{"formula": "polar orthorhombic (Pca21) HfO2 with Sr on 3.12% of the cation sites and compensating vacancies on 1.56% of the O sites", "case": "stress-free, one quasi-random Hf31SrO63 cell, uniform polarization reversal with the polar and spacer layers swapping roles", "xc": "r2SCAN+rVV10", "remark": "not checked against measurements; another path to the same state is lower", "switching barrier [meV per formula unit]": 99.7}
{"formula": "polar orthorhombic (Pca21) ZrO2 with Ce on 6.25% of the cation sites", "case": "(111) film with ε_xx = ε_yy = -2% in the film plane, one Zr30Ce2O64 SQS supercell, all polar units switched together via the tetragonal phase", "xc": "HSE06 on r2SCAN+rVV10 geometries", "remark": "not checked against measurements", "switching barrier [meV per formula unit]": 27.6}
{"formula": "Mg-doped polar orthorhombic HfO2 (Pca2₁) with Mg on 3.12% of cation sites and charge-compensating vacancies on 1.56% of O sites", "case": "(111) film with ε_xx = ε_yy = -1% in the film plane, one Hf31MgO63 SQS supercell, all polar units switched together via the tetragonal phase", "xc": "GGA-PBEsol", "remark": "not checked against measurements", "switching barrier [meV per formula unit]": 64.8, "energy of the reversed state relative to the start, with the dopants left in place [meV per formula unit]": 10.1, "spontaneous polarization (half the charge switched along c) [μC/cm²]": 52.1}
{"formula": "polar orthorhombic (Pca21) Hf0.5Zr0.5O2 with Gd on 6.25% of the cation sites and F on 3.12% of the anion sites", "case": "stress-free, one quasi-random Hf15Zr15Gd2O62F2 cell, uniform polarization reversal with the polar and spacer layers swapping roles", "xc": "r2SCAN+rVV10", "remark": "not checked against measurements", "switching barrier [meV per formula unit]": 71.6, "energy of the reversed state relative to the start, with the dopants left in place [meV per formula unit]": 35.3, "spontaneous polarization (half the charge switched along c) [μC/cm²]": 51.0}
{"formula": "polar orthorhombic (Pca21) ZrO2 with Sc on 3.12% of the cation sites and F on 1.56% of the anion sites", "case": "stress-free, one quasi-random Zr31ScO63F cell, lowest unconstrained path found for polarization reversal in 32 formula units", "xc": "LDA", "remark": "not checked against measurements; its saddle is one of uniform reversal", "switching barrier [meV per formula unit]": 39.1}
{"formula": "wurtzite Al0.67Sc0.33N containing 16.7 at.% gallium relative to total cations", "case": "(0001) film, in-plane biaxial strain +1%, a single quasi-random Al24Sc16Ga8N48 configuration, best (lowest) unconstrained path found for reversing P in 48 f.u.", "xc": "r²SCAN", "remark": "not checked against measurements", "switching barrier [meV per formula unit]": 66.8}
{"formula": "wurtzite AlN containing 33.3 at.% gadolinium relative to total cations", "case": "(0001) film, in-plane biaxial strain +3%, a single quasi-random Al32Gd16N48 configuration, best (lowest) unconstrained path found for reversing P in 48 f.u.", "xc": "r²SCAN", "remark": "not checked against measurements", "switching barrier [meV per formula unit]": 27.9}
{"formula": "wurtzite Al0.75Sc0.25N containing 8.33 at.% gallium relative to total cations", "case": "-2% biaxially strained (0001) film, disorder represented by a single Al32Sc12Ga4N48 SQS, concerted polarization flip through the flat-layered hexagonal structure", "xc": "r²SCAN", "remark": "not checked against measurements", "switching barrier [meV per formula unit]": 468.7, "energy of the reversed state relative to the start, with the dopants left in place [meV per formula unit]": 5.5}
{"formula": "Sc-doped polar orthorhombic (Pca2_1) Hf0.5Zr0.5O2 with Sc on 6.25% of cation sites, compensating vacancies on 1.56% and uncompensated vacancies on 3.12% of the O sites", "case": "stress-free, one Hf15Zr15Sc2O61 SQS, most favourable unconstrained ferroelectric reversal path identified in a cell of 32 f.u.", "xc": "r2SCAN+rVV10", "remark": "not checked against measurements; its saddle is one of uniform reversal; a path that begins at a vacancy wasn't tried", "switching barrier [meV per formula unit]": 43.8}
{"formula": "polar orthorhombic (Pca21) HfO2 with Sn on 12.5% of the cation sites", "case": "stress-free, one quasi-random Hf28Sn4O64 cell, uniform polarization reversal with the polar and spacer layers swapping roles", "xc": "HSE06 on r2SCAN+rVV10 geometries", "remark": "not checked against measurements; may be too low, as this method's own top may lie elsewhere", "switching barrier [meV per formula unit]": 7.8}
{"formula": "(Zn, Si)-codoped w-AlN with Zn on 8.33% and Si on 8.33% of cation sites", "case": "(0001) film, in-plane biaxial strain +1%, a single quasi-random Al40Zn4Si4N48 configuration, best (lowest) unconstrained path found for reversing P in 48 f.u.", "xc": "LDA", "remark": "not checked against measurements", "switching barrier [meV per formula unit]": 87.2}
{"formula": "polar orthorhombic (Pca21) ZrO2 with Ti on 6.25% of the cation sites", "case": "(111) film at +2% biaxial strain, one quasi-random Zr30Ti2O64 cell, uniform polarization reversal with oxygen crossing the cation planes, through Pbcm", "xc": "r²SCAN", "remark": "not checked against measurements", "switching barrier [meV per formula unit]": 162.9, "energy of the reversed state relative to the start, with the dopants left in place [meV per formula unit]": 6.7, "spontaneous polarization (half the charge switched along c) [μC/cm²]": 77.1}